Calculated properties

r²SCAN+D4 run on HgCd2O3 [Cc, #9] finished: theoretical band gap Eg = 0.77 eV
GGA-PBEsol run on Ir4Ni [R-3m] finished: theoretical band gap Eg = 0.00 eV
r²SCAN run on Mg2Sn3O8 [C2/m] finished: V/N = 12.4 Å3/atom
SevenNet-l3i5+D3(BJ) (machine-learned potential) run on Sn3S5Se [P31m, #157] finished: ΔEf = -0.51 eV/atom
HSE run on CoVO4 [Cmcm], (100) surface, 8.1 Å film (remark: doubtful) finished: maximum local spin moment = 0.761 μB
r²SCAN+rVV10 run on In4Rh [P4/mmm, #123], (001) slab, 6.0 Å film (remark: doubtful: it includes the strain energy of another functional's geometry) finished: γ_surf = 0.84 J/m^2
HSE run on Zn2Ni3La, (110)-cut slab, about 12 Å thick (on the ordered crystal's own axes), with Co for the outermost Ni finished: theoretical band gap Eg = 0.00 eV
SCAN run on Sc2Al [P63/mmc], Ga substituting for Al, 1 in 12 (remark: doubtful: it includes the strain energy of another functional's geometry) finished: substitution energy E_sub = -0.55 eV
HISS run on PdMoV2, (110)-cut slab, about 11 Å thick, with Pt for the outermost Pd finished: density of electronic states g(E) within roughly 0.2 eV on either side of the Fermi level = 0.562 states/eV per atom
OFR2 run on wurtzite InN [P63mc], Rh substituting for In, 1 in 18 (remark: doubtful: it includes the strain energy of another functional's geometry) finished: substitution energy E_sub = 3.21 eV
vdW-DF-cx run on PdZr2Hf [P4/mmm, #123], neutral antisite Pd on the Zr sublattice (Pd_Zr), 32-atom cell, from the pure elements (remark: doubtful: it includes the strain energy of another functional's geometry) finished: E_form = -0.04 eV
GGA-PBEsol run on Pt2FeV [Pmmn, #59] (remark: doubtful) finished: density of electronic states g(E) within roughly 0.2 eV on either side of the Fermi level = 0.606 states/eV per atom, spin polarization near EF = -20.32 %, arithmetic mean of the Voigt and Reuss shear moduli = 120.1 GPa, Young's modulus (Voigt–Reuss–Hill average) = 308.8 GPa, maximum local spin moment = 2.478 μB, Poisson's ratio νH in the Hill approximation = 0.286